3C-silicon carbide (F-43m) was studied in DFT-PBE, where its energy relative to the R3m structure equals 0.57 meV/atom.